| Formula | Case | Theory | Remark | Result |
|---|---|---|---|---|
| OH-terminated α-cristobalite SiO₂(101) with 4.9 OH nm⁻² as single silanols | reaction O-H* + SiF4 → O-SiF3* + HF (first ligand exchange), A_cell = 1.63 nm² | transition-state theory on HSE06-D3(BJ)//r2SCAN+rVV10 with a ωB97M-V cluster correction | r2SCAN+rVV10 missed its lab check on barriers | log10 of the gas-surface reaction rate per available site (s⁻¹) at a reactant partial pressure of 1 Torr and 100 °C -6.7; log10 of the gas-surface reaction rate per available site (s⁻¹) at a reactant partial pressure of 1 Torr and 200 °C -5.2; log10 of the gas-surface reaction rate per available site (s⁻¹) at a reactant partial pressure of 1 Torr and 300 °C -4.2; log10 of the gas-surface reaction rate per available site (s⁻¹) at a reactant partial pressure of 1 Torr and 400 °C -3.5; log10 of the rate constant (s⁻¹) for reaction from the adsorbed state at 100 °C 0.0; log10 of the rate constant (s⁻¹) for reaction from the adsorbed state at 200 °C 2.3 |
| Ge(110) surface with its remaining dangling bonds terminated by H | reaction Si2Cl6(g) → Si2Cl5* + Cl* (dissociative adsorption) at two bonded surface atoms (bare Ge and bare Ge), in-plane supercell area 1.36 nm² | transition-state theory on rev-vdW-DF2//r2SCAN+rVV10 | r2SCAN+rVV10 missed its lab check on barriers | log10 of the rate in s⁻¹ per unoccupied site for gas-phase reactant at 1 Torr crossing the barrier at 300 °C -2.0; log10 of the rate in s⁻¹ per unoccupied site for gas-phase reactant at 1 Torr crossing the barrier at 400 °C -1.7; log10 of the rate in s⁻¹ per unoccupied site for gas-phase reactant at 1 Torr crossing the barrier at 500 °C -1.4; log10 of the rate constant in s⁻¹ from the adsorbed state at 300 °C 7.0; log10 of the rate constant in s⁻¹ from the adsorbed state at 400 °C 7.7; log10 of the rate constant in s⁻¹ from the adsorbed state at 500 °C 8.3 |